GGA-PBEsol predicts that a neutral vacancy on the aluminum sublattice (V_Al) in MgInAl (I4mm) (27-atom cell, from the pure elements) has a formation energy E_f of 0.18 eV.

SevenNet-0 (machine-learned potential) gives a neutral O vacancy (site 2 of 7) in Na2Ti6O13 (C2/m) (42-atom cell, from the pure elements) a formation energy E_f of 4.67 eV.

SevenNet-0 (machine-learned potential) gives a neutral vacancy on the palladium sublattice (V_Pd) (site 4 of 5) in TiPd14Sn (P4/mmm) (32-atom cell, from the pure elements) a formation energy E_f of 0.77 eV.

GGA-PBEsol gives a neutral hydrogen interstitial defect (H_i) in Sr2Rh4CuSb3 (P-4m2) (30-atom cell, from the pure elements) a formation energy E_f of -0.33 eV.

PET-MAD-S 1.6 (machine-learned potential) gives a neutral vacancy on the indium sublattice (V_In) (next to 2 Sb and 4 Se) in In4SbSe3 (I4/mmm) (32-atom cell, from the pure elements) a formation energy E_f of 0.63 eV.

WC predicts that a neutral La vacancy (site 4 of 4) in CaLa9Y2 (P4/mmm) (24-atom cell, from the pure elements) (remark: doubtful: it includes the strain energy of another functional's geometry) has a formation energy E_f of 2.26 eV.

OFR2 predicts that a neutral Ge vacancy in Cu7Ge (Fm-3m) (32-atom cell, Ge-rich) (remark: doubtful: it includes the strain energy of another functional's geometry) has a formation energy E_f of 1.25 eV.

r²SCAN gives a neutral Zn-on-In antisite in YZnIn2 (P4/mmm) (32-atom cell, from the pure elements) a formation energy E_f of 0.42 eV.

PBEsol+D3 predicts that the neutral aluminum self-interstitial (Al_i) in Ga6AlPAs6 (R3m) (42-atom cell, from the pure elements) (remark: doubtful: it includes the strain energy of another functional's geometry) has a formation energy E_f of 2.92 eV.

r2SCAN+rVV10 gives a neutral nitrogen interstitial defect (N_i) in ordered PdIn0.75Al0.25 (R3) (32-atom cell, from the pure elements) (remark: doubtful) a formation energy E_f of 2.13 eV.

HSE gives a neutral vacancy on the sulfur sublattice (V_S) (site 3 of 7) in Mg2Zn5S7 (R3m) (42-atom cell, from the pure elements) (remark: doubtful: it includes the strain energy of another functional's geometry) a formation energy E_f of 4.08 eV.

PET-MAD-S 1.6 (machine-learned potential) predicts that a neutral vacancy on the nitrogen sublattice (V_N) (next to 2 Al and 2 Ga) in ScGaAlN3 (Cmc21) (24-atom cell, from the pure elements) has a formation energy E_f of 3.83 eV.

HSE predicts that a neutral indium antisite on the platinum site (In_Pt) in Sc4PtIn3 (P4/mmm) (32-atom cell, from the pure elements) (remark: doubtful: it includes the strain energy of another functional's geometry) has a formation energy E_f of 2.32 eV.

r²SCAN predicts that a neutral vacancy on the germanium sublattice (V_Ge) in Cs2GeSe4 (P-1) (28-atom cell, from the pure elements) has a formation energy E_f of 2.06 eV.

LDA gives a neutral cobalt antisite on the rhodium site (Co_Rh) in Mn4RhCo3 (I4/mmm) (32-atom cell, from the pure elements) a formation energy E_f of -0.01 eV.

LDA gives a neutral Hg-on-Cd antisite (site 1 of 3) in MgCd3Hg4Te8 (Pmm2) (32-atom cell, from the pure elements) (remark: doubtful: it includes the strain energy of another functional's geometry) a formation energy E_f of 0.36 eV.

HSE gives a neutral P vacancy in LaPdGeP (P4/nmm) (32-atom cell, from the pure elements) (remark: doubtful: it includes the strain energy of another functional's geometry) a formation energy E_f of 1.51 eV.

GGA-PBEsol predicts that a neutral vacancy on the oxygen sublattice (V_O) (site 1 of 3) in Cs3ReO5 (Cmcm) (36-atom cell, from the pure elements) has a formation energy E_f of 3.42 eV.

PET-MAD-S 1.6 (machine-learned potential) predicts that a neutral selenium antisite on the sulfur site (Se_S) (next to 1 Mo and 2 Ta) in TaMoS2Se2 (Pmc21) (24-atom cell, from the pure elements) (remark: doubtful: it includes the strain energy of another functional's geometry) has a formation energy E_f of 0.55 eV.

LDA predicts that a neutral palladium antisite on the bismuth site (Pd_Bi) in Pd5Ag2Bi (C2/m) (32-atom cell, from the pure elements) (remark: doubtful: it includes the strain energy of another functional's geometry) has a formation energy E_f of 1.53 eV.

SevenNet-l3i5 (machine-learned potential) gives the neutral yttrium self-interstitial (Y_i) in MgY2S3 (P-3m1) (24-atom cell, from the pure elements) a formation energy E_f of 3.88 eV.

HSE predicts that a neutral vacancy on the aluminum sublattice (V_Al) (next to 8 Ag and 4 Al) in Ag5Al3 (Cm) (32-atom cell, Ag-rich) (remark: doubtful: it includes the strain energy of another functional's geometry) has a formation energy E_f of 0.63 eV.

GGA-PBEsol gives the neutral gold self-interstitial (Au_i) in CaAu2 (Imma) (24-atom cell, Ca-rich) a formation energy E_f of 1.53 eV.

r²SCAN gives a neutral platinum antisite on the tin site (Pt_Sn) in NbPt6Sn (P4/mmm) (32-atom cell, from the pure elements) a formation energy E_f of 0.44 eV.